Computed values

Si-Si oxidation in the SiH2(SiH3)-SiH3 silicon cluster model by HOCl(aq), +3 explicit H2O, 1 M etchant, 1-step oxidation
functional: ωB97M-V/C-PCM//B3LYP-D4
remark: this method missed its lab check; the change with temperature is unreliable
lg(k/s⁻¹) per bond from Eyring theory at 80 °C and c(etchant) = 1 mol/L: -7.1

the aqueous cleavage of the Si-C bond of Si(OSiH3)3-CH3 (a cluster model of a low-k organosilicate) by water (helped by NH3), 3 further explicit waters, etchant at 1 mol/L, associative path
functional: ωB97M-V/C-PCM//B3LYP-D4
remark: this method missed its lab check; the change with temperature is unreliable
lg(k/s⁻¹) per bond from Eyring theory at 80 °C and c(etchant) = 1 mol/L: -14.8

Si–C bond-breaking reaction of SiF3-CH2SiH3 (a cluster modeling SiC or SiCO) with F⁻ in water, explicit solvation by 3 further H2O, 1 mol dm⁻³ etchant, by an associative mechanism
functional: ωB97M-V/C-PCM//B3LYP-D4
remark: this method missed its lab check; the change with temperature is unreliable
lg(k/s⁻¹) per bond from Eyring theory at 80 °C and c(etchant) = 1 mol/L: -5.1

HF attack on a B(OH)2-OB(OH)2 cluster representing B2O3 with B–O bond rupture in aqueous medium, explicit solvation by 3 further H2O, 1 mol dm⁻³ etchant, by an associative mechanism
functional: PBE0-D3(BJ)/SMD//B3LYP-D4
remark: this method missed its lab check; the change with temperature is unreliable
lg(k/s⁻¹) per bond from Eyring theory at 80 °C and c(etchant) = 1 mol/L: 3.9

aqueous-phase Si–C scission by HF2⁻ in the Si(OH)3-CH2SiH3 cluster model of SiC or SiCO, explicit solvation by 3 further H2O, 1 mol dm⁻³ etchant, by an associative mechanism
functional: PBE0-D3(BJ)/SMD//B3LYP-D4
remark: this method missed its lab check; the change with temperature is unreliable
lg(k/s⁻¹) per bond from Eyring theory at 80 °C and c(etchant) = 1 mol/L: -9.4

reaction in which peroxyacetic acid oxidizes the Ge–Si bond of Ge(OSiH3)2(SiH3)-SiH3, a molecular model of SiGe underneath its native oxide, in water, 1 M etchant, +3 explicit H2O, multi-step oxidation
functional: ωB97M-V/C-PCM//B3LYP-D4
remark: this method missed its lab check; the change with temperature is unreliable; ωB97M-V's barriers for Ge and SiGe are far above those from measured etch rates
lg(k/s⁻¹) per bond from Eyring theory at 80 °C and c(etchant) = 1 mol/L: -2.1

the aqueous oxidation of the Si-Si bond of Si(OSiH3)(SiH3)2-SiH3 (a cluster model of silicon under its native oxide) by HO2⁻, 3 further explicit waters, etchant at 1 mol/L, multistep oxidation
functional: ωB97M-V/C-PCM//B3LYP-D4
remark: this method missed its lab check; the change with temperature is unreliable; rough, as its top isn't a saddle
lg(k/s⁻¹) per bond from Eyring theory at 80 °C and c(etchant) = 1 mol/L: 7.5

aqueous-phase Si–N bond scission via acidic hydrolysis with H3O⁺ at the Si(OH)2-NH site of a Si(OH)2NH(SiH2NH) ring cluster representing silicon nitride, explicit solvation by 3 further H2O, 1 mol dm⁻³ etchant, by an associative mechanism
functional: LC-ωPBE-D3(BJ)/SMD//B3LYP-D4
remark: this method missed its lab check; the change with temperature is unreliable; ωB97M-V's Si-N barriers are far below those from measured etch rates
lg(k/s⁻¹) per bond from Eyring theory at 80 °C and c(etchant) = 1 mol/L: 10.1
lg(k/s⁻¹) per bond from Eyring theory at 160 °C and c(etchant) = 1 mol/L: 9.1

HF attack on a TiF3-OTi(OH)3 cluster representing TiO2 with Ti–O bond rupture in aqueous medium, plus 3 explicit H2O, etchant conc. 1 M, route beginning with attachment of the incoming group to the metal
functional: ωB97M-V/C-PCM//B3LYP-D4
remark: this method missed its lab check; the change with temperature is unreliable; rough, as its top isn't a saddle; the metal has fewer neighbors than in many solids, so may react far more easily than its film; the metal may hold too few waters; ωB97M-V's barriers on metals are below measured ones; forms with a further bridge, which can be much lower, were left out
lg(k/s⁻¹) per bond from Eyring theory at 80 °C and c(etchant) = 1 mol/L: 2.3

aqueous-phase Ge-O bond scission by HF in the SiGe oxide model cluster GeF3-OSiH3, explicit solvation by 3 further H2O, 1 mol dm⁻³ etchant, by an associative mechanism
functional: ωB97M-V/C-PCM//B3LYP-D4
remark: this method missed its lab check; the change with temperature is unreliable
lg(k/s⁻¹) per bond from Eyring theory at 80 °C and c(etchant) = 1 mol/L: 5.1

the aqueous oxidation of the Si-Si bond of SiH(SiH3)2-SiH3 (a cluster model of silicon) by peracetic acid with HF, 3 further explicit waters, etchant at 1 mol/L, its parts already together, one-step oxidation
functional: PBE0-D3(BJ)/SMD//B3LYP-D4
remark: this method missed its lab check; the change with temperature is unreliable
log10 of the Eyring rate constant per bond (s⁻¹) at 80 °C and 1 M preassociated etchant: -4.5

the aqueous cleavage of the Si-O bond of Si(OH)3-OSi(OH)3 (a cluster model of SiO2) by H2O2 (keeping its O-O bond), 3 further explicit waters, etchant at 1 mol/L, associative path
functional: ωB97M-V/C-PCM//B3LYP-D4
remark: this method missed its lab check; the change with temperature is unreliable
lg(k/s⁻¹) per bond from Eyring theory at 80 °C and c(etchant) = 1 mol/L: -0.4

hydrolytic cleavage of the silicon–carbon bond in SiF3-CH2CH2SiH3 (a molecular model for SiC or SiCO) by liquid water, in neat water with 3 additional explicit waters, associative route
functional: PBE0-D3(BJ)/SMD//B3LYP-D4
remark: this method missed its lab check; the change with temperature is unreliable
base-10 logarithm of the per-bond Eyring rate (s⁻¹) in neat water at 80 °C: -9.5
base-10 logarithm of the per-bond Eyring rate (s⁻¹) in neat water at 160 °C: -7.0

H3PO4-mediated Si–N bond hydrolysis in Si(OH)3–NHCH3 (SiCN cluster model) in water, explicit solvation by 3 further H2O, 1 mol dm⁻³ etchant, by an associative mechanism
functional: PBE0-D3(BJ)/SMD//B3LYP-D4
remark: this method missed its lab check; the change with temperature is unreliable; ωB97M-V's Si-N barriers are far below those from measured etch rates
lg(k/s⁻¹) per bond from Eyring theory at 80 °C and c(etchant) = 1 mol/L: 7.2
lg(k/s⁻¹) per bond from Eyring theory at 160 °C and c(etchant) = 1 mol/L: 8.3

the aqueous cleavage of the Si-N bond of Si(NH2)2(OH)-NHSiH3 (a cluster model of silicon nitride) by OH⁻ with N(CH3)4⁺, 3 further explicit waters, etchant at 1 mol/L, its parts already together, associative path
functional: PBE0-D3(BJ)/SMD//B3LYP-D4
remark: this method missed its lab check; the change with temperature is unreliable; ωB97M-V's Si-N barriers are far below those from measured etch rates
log10 of the Eyring rate constant per bond (s⁻¹) at 80 °C and 1 M preassociated etchant: 2.9

the aqueous oxidation of the Si-Sn bond of SiH2(OH)-SnH3 (a cluster model of SiGeSn) by peracetic acid, 3 further explicit waters, etchant at 1 mol/L, multistep oxidation
functional: PBE0-D3(BJ)/SMD//B3LYP-D4
remark: this method missed its lab check; the change with temperature is unreliable
lg(k/s⁻¹) per bond from Eyring theory at 80 °C and c(etchant) = 1 mol/L: 1.8